DFT results

formula  space group  case  theory  result
orthorhombic RhSn2  Pnma, orthorhombic  +1.8% [001]/[100] shear strain  MACE-MPA-0 (machine-learned potential)  elastic strain energy 0.702 meV atom⁻¹; shearing stress 0.606 GPa
trigonal Fe2Co3  P3m1, trigonal  -1% [0001] uniaxial strain  EAM (force field)  elastic strain energy 0.950 meV atom⁻¹; uniaxial stress (tension positive) -2.713 GPa